DFT results

Formula	Space group	Method	Bulk modulus B0 [GPa]
tetragonal Sn3O4F4	No. 115	r2SCAN+rVV10	92
monoclinic NiZn2	No. 12	DFT (r2SCAN)	139
SmPd5Si	P4/mmm	DFT (r2SCAN)	151
rhombohedral Mg6B14O26(SO4)	No. 146	DFT-PBEsol	145